{"formula": "sapphire (aluminum(III) oxide)", "case": "zinc–carbon defect pair (Zn_Al–C_Al), most favourable atomic arrangement for each defect charge", "xc": "HSE06", "remark": "not checked against measurements", "lowest eigenvalue of the elastic dipole tensor in charge state 0 (positive for lattice expansion) [eV]": 6.2, "intermediate eigenvalue of the elastic dipole tensor in charge state 0 (positive for lattice expansion) [eV]": 8.5, "highest principal component of the elastic dipole tensor, P_max (charge state 0, positive for expansion of the host) [eV]": 16.0}
{"formula": "a-InGaZnO (In:Ga:Zn = 3:2:1)", "case": "O atom (of a hydroxyl; neighbours Ga at 1.90 Å (which has 4 O), Zn at 2.00 Å (5 O); H at 1.000 Å; 1.0 Å from the defect) at interstitial H (charge +1; as a hydroxyl; nearest metals Ga at 2.2 Å, Ga at 2.4 Å, Zn at 2.5 Å, In at 3.0 Å and In at 3.0 Å)", "xc": "HSE06 on r2SCAN geometries", "remark": "such values missed their lab check; a learned potential made the glass", "¹⁷O QCC (C_Q) [MHz]": 6.04, "electric field gradient asymmetry parameter": 0.46}
{"formula": "Q³ α-cristobalite SiO2(101) surface (4.9 SiOH nm⁻²)", "case": "band of the symmetric C-H stretch of CH3 bonded to Si (2 modes per cell) at the reacting site after the step O-H* + SiMe3(OEt) → O-SiMe2(OEt)* + CH4, in-plane cell area of 1.6 nm²", "xc": "rev-vdW-DF2", "remark": "such values missed their lab check in r2SCAN+rVV10; the product may have lower forms", "harmonic band position averaged over modes with intensities as weights [cm-1]": 2939}
{"formula": "YF3(010)", "case": "reaction Y* + 3 F* + 3 HCOOH(g) → Y vacancy + Y(HCOO)3(g) + 3 HF(g) at a top Y atom (originally bonded to 8 F), 1.66 nm² cell", "xc": "rev-vdW-DF2//r2SCAN+rVV10", "remark": "r2SCAN+rVV10 missed its lab check on which materials etch", "overall reaction energy per atom removed [eV]": 5.17}
{"formula": "α-gallium mononitride", "case": "magnesium–calcium defect pair (Mg_Ga–Ca_Ga), charge -1, spin 1/2, about Cs symmetry, nucleus: Mg with 4 N at 2.01 to 2.09 Å, part of the defect, 2.09 Å from the atom with the most spin", "xc": "HSE06", "remark": "the isotropic part lacks core polarization", "²⁵Mg A-tensor eigenvalue closest to zero [MHz]": 2.77, "magnesium-25 hyperfine interaction along the principal axis of second-strongest coupling [MHz]": 3.82, "²⁵Mg principal hyperfine coupling constant of largest magnitude [MHz]": 3.92}
{"formula": "β-Ga2O3", "sg": "C2/m", "case": "C on O's site next to Li on Ga's site, charge +2, on the O site with 3 Ga at 1.84 to 1.94 Å, the O site with 4 Ga at 1.87 to 2.07 Å and the Ga site with 6 O at 1.94 to 2.08 Å, atom: Li with 4 O at 1.81 to 2.25 Å and 1 C at 2.39 Å, part of the defect", "xc": "PBEsol ΔSCF on r2SCAN geometries", "remark": "such values missed their lab check, which had only other elements", "Li 1s core-level binding energy shift relative to substitutional Li on the Ga site in charge state -2 [eV]": 2.04}
{"formula": "a-InGaZnO (In:Ga:Zn = 1:4:1)", "case": "O atom (bonded to 1 In and 2 Ga; 3.21 Å from the defect) at interstitial H (charge -1; as a hydroxyl; nearest metals Ga at 2.4 Å, Zn at 2.5 Å, Ga at 2.8 Å, In at 2.8 Å and Zn at 3.0 Å)", "xc": "r²SCAN", "remark": "such values missed their lab check; a learned potential made the glass; metals trap two of the electrons, and in HSE06 such forms are almost never as stable as charge +1", "¹⁷O QCC (C_Q) [MHz]": 5.16, "electric field gradient asymmetry parameter": 0.48}
{"formula": "(In, Y)-codoped w-AlN with In on 8.33% and Y on 8.33% of cation sites", "case": "zero stress, single Al40In4Y4N48 SQS, homogeneous polarization switching via the nonpolar h-BN-like phase", "xc": "r2SCAN+rVV10", "remark": "this method missed its lab check; real films switch at far lower fields", "intrinsic coercive field from the maximum slope of the switching path, forward [MV/cm]": 31.4, "backward intrinsic coercive field (maximum-slope estimate from the switching path) [MV/cm]": 30.6}
{"formula": "amorphous InGaO_x (In/Ga = 1/5)", "case": "O atom (neighbours Ga at 1.98 Å (which has 5 O), Ga at 1.99 Å (5 O), In at 2.08 Å (4 O)), quenched structure 7, no defects, broadening of 1 eV, energy axis shifted so the ZnO peak matches experiment", "xc": "r2SCAN with a full core hole", "remark": "not checked against measurements; a learned potential made the glass", "X-ray absorption cross-section σ at O K-edge peak 1 of 4 [Mb]": 1.05, "O K-edge XAS peak cross-section (peak 2 of 4) [Mb]": 0.81, "O K-edge absorption cross section at the 3rd of 4 peaks [Mb]": 0.81, "O K-edge XAS peak cross-section (peak 4 of 4) [Mb]": 0.37}
{"formula": "gas-phase proton-transfer reaction AlH(CH3)2 + HBr → AlH(CH3)Br + CH4", "xc": "PW6B95-D3(BJ)//ωB97X-D3(BJ)", "ΔrH(298 K) [kJ mol⁻¹]": -171.8}
{"formula": "hydroxylated monoclinic HfO2(-111), with 2.3 terminal OH and 2.3 bridging OH per nm²", "case": "reaction O-H* + GeBr4 → O-GeBr3* + HBr (first ligand exchange), in-plane supercell area of 1.31 nm²", "xc": "rev-vdW-DF2//r2SCAN+rVV10", "remark": "r2SCAN+rVV10 missed its lab check on barriers; other bonds change too", "activation barrier from an intermediate [eV]": 0.71, "transition state energy ETS referenced to the non-interacting reactants [eV]": -0.45, "reverse energy barrier starting from an intermediate [eV]": 0.90, "maximum rise in energy from any state to a later one on the full reaction and desorption profile [eV]": 1.16}
{"formula": "monoclinic zirconium(IV) oxide", "sg": "P2_1/c", "case": "titanium substituting for zirconium (Ti_Zr), total spin moment of 2 μB in the +2 charge state and 1 μB in the +1 charge state", "xc": "DD-r2SCAN", "remark": "the same atoms are lower as another defect; from an extrapolated curve; such values missed their lab check", "reorganisation energy λ for q = +2, starting at the q = +1 equilibrium geometry [eV]": 1.12, "Huang-Rhys parameter for charge state +2, from the relaxed geometry of charge state +1": 28}